| formula | symmetry | case | theory | remark | result |
|---|---|---|---|---|---|
| Sr2MgBi2 | #36 | - | r2SCAN+SOC | doubtful: it includes the strain energy of another functional's geometry | formation energy from the elements -0.94 eV per atom |
| ordered Hf0.875Zr0.125N | #2 | point defect v_Hf⁰ (site 4 of 4), 32-atom cell, from the pure elements | GGA-PBEsol | - | energy of formation 2.29 eV |
| TiNi2Ga (110) surface | #123 | 4.3 Å film | r²SCAN | - | work function Φ 4.37 eV |
| HfPt6Ga | #123 | point defect Ga_Pt⁰ (next to 4 Hf and 8 Pt), 32-atom cell, from the pure elements | rMS-RPBEl | doubtful: it includes the strain energy of another functional's geometry | energy of formation 0.27 eV |
| Hf3C2N | P-3m1 | (10-10) surface, 8.4 Å film | vdW-DF3-opt2 | - | DOS within ~0.2 eV of EF 0.562 states/eV per atom |
| Mg4Au5Al | #123 | - | r²SCAN | - | cell parameter a 3.250 Å; c-axis length 16.27 Å |
| MgHfSn2 (10-10) surface | #166 | 5.7 Å film | r2SCAN+SOC | - | work function Φ 3.84 eV |
| ScAg2InO4 (10-10) surface | #164 | 5.6 Å film | HSE12s | - | E_vac − E_VBM 6.20 eV |